First-principles data

- Hf₄ZrAl₃C₇ (P6₃/mmc, No. 194): r2SCAN volume 12.1 A^3/atom
- HgCdZn (I4mm, No. 107): r2SCAN volume 20.5 A^3/atom
- InTaS₂ (P6₃/mmc, No. 194): r2SCAN root-mean-square band velocity at EF 4.28 10⁵ m/s, intraband plasma frequency for a-axis polarisation 3.21 eV, ωp,b 3.21 eV, plasma frequency along the c axis 2.44 eV
- (010)-oriented Ir₂GeTe surface (Pmc2₁, No. 26): r²SCAN+rVV10 γ_surf 0.41 J/m^2
- HfTiO4 (I41md), (100) surface: r2SCAN ionization potential 7.67 eV
- NpNbO₅ (C2/m, No. 12): r2SCAN net spin moment 0.00 μB/atom
- Sc₅ZrN₆ (C2/m, No. 12): r2SCAN ρph(300 K) along the best-conducting direction (r2SCAN) 11.17 μΩ·cm, resistivity anisotropy ρ_max/ρ_min (r2SCAN) 1.05, electrical resistivity due to phonon scattering at 77 K, calculated with Ziman's formula and the r2SCAN functional 0.31 μΩ·cm, phonon-limited (1/ρ)(dρ/dT) at room temperature 0.546 % per K, Drude mean free time of electrons at room temperature from the r2SCAN functional 23.0 fs, ħω_p (r²SCAN) 4.31 eV
- (301)-oriented ordered In₀.₂Al₀.₈N surface (P2₁, No. 4): r²SCAN+rVV10 γ_surf 2.45 J/m^2
- PbZrO3 (Pbam): r²SCANh, of the electrons alone, at long wavelengths refractive index (RI) 2.306, refractive index anisotropy (Δn) 0.049 [experiment: refractive index = 2.18 (at 589 nm, middle principal value)]
- InMoO₃ (R3̄, No. 148), temperature: 300: Boltzmann equation in r²SCAN+U mean phonon Γ/ω at room temperature (r2SCAN+U BTE) 1.42 %, κC/(κP + κC) at room temperature (r2SCAN+U phonon BTE) 1.43 %
- Nb₂V₃Ge (P6₃/mmc, No. 194): r2SCAN net spin moment 0.00 μB/atom
- Ca₂TiNbO₆ (R3, No. 146): r2SCAN volume 12.7 A^3/atom
- PtSnO₄ (C2/m, No. 12): r2SCAN modulus of rigidity 44 GPa, Young modulus 116 GPa
- wurtzite GaAs (P63mc): r²SCANh theoretical E_gap 1.50 eV [experiment: GaAs (sphalerite, F-43m): band gap = 1.42 eV (298 K)]
- SrSeO₃ (P2₁/m, No. 11): r²SCAN+rVV10 bulk elastic modulus 63 GPa
- Ga7GeAs3S4 (Pm), wavelength: 530, thickness: 600, diameter: 10, bias: 0.5, gap: HSE06, bands: semilocal: a photodiode's simulation (drift-diffusion, with HSE06's gap and AMSET on r²SCAN's bands) photodiode f_3dB 58.27 GHz, photodiode quantum efficiency (QE) at 530 nm 92 %, bandwidth-efficiency product (BEP) 53.49 GHz, photodiode saturation current density 9295.8 A/cm²